Calculated properties

* Mg3PdCu(100) surface in Cmcm, 6.7 Å thick: rev-vdW-DF2 (remark: doubtful) mean density of states in a window of roughly ±0.2 eV centred on EF 0.369 states/eV per atom
* NbVI6 in P-31m: rVV10 (remark: doubtful: the moment doesn't fit the electron count, so bands are partly filled on this k-mesh) mean density of states in a window of roughly ±0.4 eV centred on EF 0.678 states/eV per atom, spin polarization P close to the Fermi level 60.58 %, maximum local spin moment 2.207 μ_B
* Cs2CuAgCrTe4 in Cm: SevenNet-0 (machine-learned potential) average volume per atom 32.6 Å3/atom
* SrCaCuGe2Si in Fmmm: r2SCAN meta-GGA lattice parameter along the a axis 8.276 Å, unit-cell parameter b 9.020 Å, c-axis lattice parameter 14.30 Å
* LaFe2AlO6 in Imm2: r2SCAN meta-GGA average volume per atom 11.0 Å3/atom
* InAlPSb in P2221: LC-ωPBE compression modulus 77 GPa
* Ga6Sn in P4/nbm, (101) surface, 4.7 Å film: r2SCAN meta-GGA (remark: doubtful) mean density of states in a window of roughly ±0.2 eV centred on EF 0.297 states/eV per atom
* LaFe2PN(100) surface in Cmcm, 5.6 Å thick: r2SCAN meta-GGA surface formation energy 1.85 J/m²
* Cd2ZnSSe2(11-20) surface in P3m1, 4.1 Å thick: r2SCAN+D4 VBM depth below vacuum 6.09 eV
* Ag2SnSe2Te in Cmc21: HSE06 hybrid DFT average volume per atom 30.0 Å3/atom
* Si2N2O in Cmc21, Sb_O center, 8.33% Sb doping: r2SCAN meta-GGA total spin magnetic moment of the cell 1 μ_B, maximum local spin moment 0.301 μ_B
* Hf4NbS10 in C2/m, Sb_S center (site 3 of 5), substitution level 1/30: r2SCAN+D3(BJ) lattice parameter along the a axis 13.43 Å, unit-cell parameter b 3.593 Å, c-axis lattice parameter 13.77 Å, mean dopant–neighbour distance over the 3 closest atoms 2.845 Å, change in cell volume per atom 1.989 %